First-principles data

At the rev-vdW-DF2 level, the reaction Rh(CH3CH(CH2)CH3)Cl2* → RhCl2* + CH3CH(CH2)CH3* on Al/Rh-terminated RhAl(110) shows a rhodium-carbon distance in the activated complex (bond being broken) of 2.48 Å, an abs(ν_imag) at the TS, rigid slab of 132 cm^-1, a transition-state net Bader charge of the adsorbate of -1.78 e and a ΔE_ZPE‡ for the forward reaction of -0.10 eV. According to RPBE ΔSCF on r²SCAN+rVV10 geometries, a surface W atom (bonded to 2 H and 10 W; level with the adsorbate-free surface's top heavy atom) beside reacted H2 (split into 2 × H (on W)) on clean W(110) (coverage 0.88 per nm²) (remark: its lab check passed, but had no case like this; other products may be lower) has a W 4f7/2 core-electron binding energy (CEBE) from E_F on a scale anchored to one measured line of 31.25 eV and a W 4f7/2 CLS relative to the substrate component of -0.14 eV.